Fe2ZrO5 (Cmcm), neutral O interstitial, 48-atom cell by WC => net spin moment of the cell 0.000 μB, largest spin moment on one atom 3.861 μB